{"compound": "Ti₃PtSi₄", "space_group": "Pm, No. 6", "method": "GGA-PBE", "volume [Å³ per atom]": 15.1}